According to DFT (r2SCAN), Au$_4$Ba$_2$Ga$_3$Zn (space group No. 21) has a density of states within about 0.4 eV of the Fermi level of 0.501 states/eV per atom.

According to r2SCAN+D4, Cu$_3$Mg$_2$Zn (space group No. 194) has a density of states within about 0.4 eV of the Fermi level of 0.330 states/eV per atom.

At the optPBE-vdW level, a palladium-on-hafnium substitution (PdHf) in 1T-HfTe$_2$ (space group No. 164) (1 in 9) shows a substitution energy of 2.31 eV.

According to HSEsol, a mercury-on-zinc substitution (HgZn) in As$_3$NSn$_2$Zn$_2$ (space group No. 5) (1 in 8) has a calculated widest gap near the Fermi level of 0.282 eV and a calculated gap between filled and empty levels of 0.282 eV.

According to DFT (LDA), OsP$_{12}$Ru$_2$ (space group No. 1) (remark: doubtful: it includes the strain energy of another functional's geometry) has an energy of formation of -0.51 eV per atom.

According to hybrid DFT (HSE06), a (10$\bar{1}$1) thin film of Cr$_6$Ta$_7$ (about 8 Å thick) has a work function of 4.05 eV.

At the r2SCAN+rVV10 level, CrNi$_5$Zn$_4$ (space group No. 123) shows a density of states within about 0.2 eV of the Fermi level of 0.536 states/eV per atom.

At the DFT (PBEsol) level, a vanadium-on-indium substitution in GaInO$_4$Zn (space group No. 160) (1 in 4) shows a net spin moment of the cell of 1.906 μB and a largest spin moment on one atom of 1.534 μB.

According to hybrid DFT (HSE06), Al$_7$As$_{10}$GeIn$_4$Sb$_2$ (space group No. 6) (close pair) (remark: doubtful: it includes the strain energy of another functional's geometry) has an interaction energy of the pair (negative for attraction) of -0.026 eV.

At the DFT (r2SCAN) level, the (100) surface of Y2Sb (space group I4/mmm) (4.4 Å film) shows a work function of 3.28 eV.

At the r2SCAN+D3(BJ)+SOC level, a neutral Mo-on-Si antisite (next to 4 Mo, 2 Si and 4 Ta) in Ta2WMo2Si3 (space group C2/c) (32-atom cell, from the pure elements) (remark: doubtful: it includes the strain energy of another functional's geometry) shows a defect formation energy of 3.09 eV.

According to DFT (r2SCAN), AsAuBi (space group No. 198) has a volume of 24.1 Å³ per atom.

According to OFR2, a neutral Cu vacancy in BaSrCu2S2F2 (space group P4mm) (32-atom cell, from the pure elements) (remark: doubtful: it includes the strain energy of another functional's geometry) has a defect formation energy of 0.22 eV.

According to SG4, the (110) surface of pyrite-type PbO2 (space group Pa-3) (3.8 Å film) (remark: doubtful: it includes the strain energy of another functional's geometry) has a surface energy of 0.65 J/m².

According to DFT (r2SCAN), HfO$_8$TiV$_2$ (100) (space group No. 65) (9.7 Å film) has a mean distance to the nearest neighbour of 1.863 Å, a distance between the film's outermost nuclei of 8.977 Å and a shortest distance between two atoms of 1.770 Å.

At the SOGGA level, a cadmium-on-tin substitution (CdSn) in ζ-Cu$_{10}$Sn$_3$ (space group No. 176) (1 in 6) (remark: doubtful: it includes the strain energy of another functional's geometry) shows a substitution energy of 0.22 eV.

At the DFT (r2SCAN) level, a neutral Ir vacancy (next to 6 Ca and 3 Sn) in CaIrSn (space group P31m) (27-atom cell) shows a density of states within about 0.4 eV of the Fermi level of 0.456 states/eV per atom.

At the AM05 level, Br$_4$I$_2$Rb$_2$Ti (space group No. 12) (remark: doubtful) shows a mean electron mass of 1.89 electron masses.

According to r2SCAN+rVV10, Ga$_2$NiRh$_3$ (11$\bar{2}$0) (space group No. 164) (8.4 Å film) has a work function of 4.83 eV.

According to r2SCAN+D3(BJ), AsBrS (space group No. 11) has a volume of 25.5 Å³ per atom.

At the DFT (r2SCAN) level, TiWAg3Al3 (space group Pmmm) shows a density of states within about 0.4 eV of the Fermi level of 0.627 states/eV per atom.

According to hybrid DFT (HSE06), NSc$_2$Sn (10$\bar{1}$0) (space group No. 194) (14.1 Å film) has a density of states within about 0.2 eV of the Fermi level of 0.443 states/eV per atom.

At the PET-OMat-S (machine-learned potential) level, C40 Si$_2$Ti (space group No. 180) shows an energy of formation of -0.53 eV per atom. Measurements on Si2Ti (Fddd) find a formation enthalpy of -42.9 kcal/mol (298 K).

At the DFT (r2SCAN) level, Nb$_5$Ta$_8$ (space group No. 2) shows a density of states within about 0.4 eV of the Fermi level of 1.254 states/eV per atom.

According to SevenNet-0 (machine-learned potential), Nb$_7$Rh$_6$ (10$\bar{1}$1) (space group No. 166) (13.3 Å film) has a surface energy of 2.09 J/m².

According to r2SCAN+rVV10, Ir$_3$Sn$_7$ (space group No. 229) has a density of states within about 0.4 eV of the Fermi level of 0.223 states/eV per atom.

At the DFT (PBEsol) level, a neutral ruthenium-on-niobium antisite (RuNb) (next to 4 Nb and 4 Ru) in Nb$_3$Ru (space group No. 123) (32-atom cell) shows a density of states within about 0.4 eV of the Fermi level of 0.704 states/eV per atom.

According to PBEsol+D3, CdCl$_2$FK (space group No. 11) (remark: doubtful: it includes the strain energy of another functional's geometry) has an energy of formation of -1.94 eV per atom.

According to DFT (r2SCAN), a neutral yttrium vacancy defect (VY) (20-fold site) in PtRh$_2$Y (space group No. 12) (36-atom cell, from the pure elements) has a defect formation energy of 5.73 eV.

According to hybrid DFT (HSE06), a neutral gallium vacancy defect (VGa) (site 5 of 6) in AsGa$_6$In$_2$Sb$_7$ (space group No. 8) (48-atom cell) (remark: doubtful) has a net spin moment of the cell of 0.500 μB and a largest spin moment on one atom of 0.086 μB.

At the HISS+SOC level, the (100) surface of ZrTaN3 (space group Pnma) (11.4 Å film) shows a calculated band gap of 1.53 eV.

At the DFT (PBEsol) level, a neutral scandium vacancy defect (VSc) (next to 1 Au, 3 S and 2 Se) in AuS$_2$Sc$_4$Se (space group No. 10) (32-atom cell, from the pure elements) shows a defect formation energy of 1.83 eV.